Calculated properties

Compound	Space group	Theory	Result
AsGa2InSb2	Imm2	PBEsol	arithmetic mean of the Voigt and Reuss shear moduli 28.79 GPa; Young's modulus (Voigt–Reuss–Hill average) 73.01 GPa; Poisson's ratio (Hill) 0.268; empirically predicted hardness HV 4.347 GPa; polycrystalline P-wave velocity 4.036 km/s; isotropic aggregate VS 2.272 km/s
Ru2SbTi	P4/mmm	PET-MAD-S 1.6 (machine-learned potential)	arithmetic mean of the Voigt and Reuss shear moduli 74.71 GPa; Young's modulus (Voigt–Reuss–Hill average) 195.9 GPa; elastic constant C11 249.9 GPa; elastic constant C12 118.9 GPa; elastic constant C13 137.7 GPa; elastic constant C33 273.7 GPa
BeK2O2	I4/mmm	MACE-MPA-0 (machine-learned potential)	arithmetic mean of the Voigt and Reuss shear moduli 11.59 GPa; Young's modulus (Voigt–Reuss–Hill average) 30.96 GPa; elastic constant C11 50.05 GPa; elastic constant C12 20.32 GPa; elastic constant C13 18.29 GPa; elastic constant C33 71.09 GPa
Ag2CuPt3	P-3m1	EAM (force field)	arithmetic mean of the Voigt and Reuss shear moduli 53.60 GPa; Young's modulus (Voigt–Reuss–Hill average) 146.5 GPa; elastic constant C11 327.6 GPa; elastic constant C12 181.7 GPa; elastic constant C13 127.9 GPa; elastic constant C33 200.9 GPa